Computed values

* TiGeO<sub>4</sub> (I-4m2, tetragonal): LDA formation energy referenced to the I41/amd phases of TiO<sub>2</sub> and GeO<sub>2</sub> 12.73 meV per atom
* TiGe<sub>3</sub>O<sub>8</sub> (C222, orthorhombic): LAK (remark: doubtful: it includes the strain energy of another functional's geometry) formation energy referenced to the I41/amd phases of TiO<sub>2</sub> and GeO<sub>2</sub> 14.01 meV per atom